Calculated properties

DFT (r2SCAN) gives a neutral silver vacancy in ThAgIn (P63/mmc) (Ag-rich) a ΔEf without atomic relaxation of 1.21 eV and a variation of the total magnetic moment of 0.0 μB. r2SCAN+rVV10 predicts that a neutral indium vacancy in tetraindium triselenide (Pnnm) (site 4g at 0.1 0.43 0, In-rich) has a ΔEf without atomic relaxation of 0.78 eV. DFT (r2SCAN) gives a neutral copper vacancy in Ir2CuAl4 (R-3m) (Cu-rich) a ΔEf without atomic relaxation of 0.90 eV and a variation of the total magnetic moment of 0.0 μB. DFT (r2SCAN) gives a neutral zirconium vacancy in Zr5N6 (C2/m) (site 2a at 0 0 0, Zr-rich) a ΔEf without atomic relaxation of 6.66 eV and a variation of the total magnetic moment of 0.0 μB.